Simulation summary

Q: What does rVV10 give for TiSeTe [P3m1] (remark: doubtful: it includes the strain energy of another functional's geometry)?
A: The energy of formation is -0.84 eV/atom.

Task: estimate the r2SCAN+rVV10 result for Pb2NbSnO6 [P4/mmm] (remark: doubtful: it includes the strain energy of another functional's geometry).
Answer: energy of formation -1.93 eV/atom

Task: estimate the MACE-MPA-0 (machine-learned potential) result for HfNbN2 [P3m1] (remark: doubtful: it relaxed to a cell whose proportions differ from the given one's by over 8%).
Answer: energy of formation -1.13 eV/atom

Measurements on GaAs (F-43m) find a formation enthalpy of -17 kcal/mol (298 K).
Task: estimate the PBEsol result for gallium arsenide.
Answer: energy of formation -0.31 eV/atom

Q: What does BLYP give for Fe3CoMn2 [P3m1] (remark: doubtful: it includes the strain energy of another functional's geometry)?
A: The energy of formation is 0.19 eV/atom.

Q: What does PBEsol give for K2SeBr6 [Fm-3m]?
A: The energy of formation is -1.06 eV/atom.

Task: estimate the PBEsol result for MnCoNi2B2 [Fmm2].
Answer: energy of formation -0.32 eV/atom

Q: What does BLYP give for Na4RuPtSb4 [C2/m]?
A: The energy of formation is -0.33 eV/atom.

Task: estimate the PBE result for PdIrSi2 [P21/m].
Answer: energy of formation -0.65 eV/atom

Q: What does PBE+D2 give for LiAlSi2N4 [I-4] (remark: doubtful: it includes the strain energy of another functional's geometry)?
A: The energy of formation is -1.34 eV/atom.

Task: estimate the SevenNet-0 (machine-learned potential) result for an ultrathin sheet of GeBiSbTe4.
Answer: energy of formation -0.20 eV/atom

In the lab, SnO (tetragonal, P4/nmm) shows a formation enthalpy of -280.71 kJ/mol, or -1.4547 eV/atom (298 K).
Task: estimate the rev-vdW-DF2 result for tin monoxide [Pmn21].
Answer: energy of formation -1.37 eV/atom

Q: What does PBEsol give for TiCuAl [P3m1]?
A: The energy of formation is -0.07 eV/atom.

Q: What does r2SCAN give for CoNi2Ru [P3m1] (remark: doubtful: it includes the strain energy of another functional's geometry)?
A: The energy of formation is 0.14 eV/atom.

Task: estimate the PBEsol result for Ga2AlP2As [P3m1].
Answer: energy of formation -0.42 eV/atom

Q: What does vdW-DF give for SbB3N4 [P-6m2] (remark: doubtful: it includes the strain energy of another functional's geometry)?
A: The energy of formation is 1.07 eV/atom.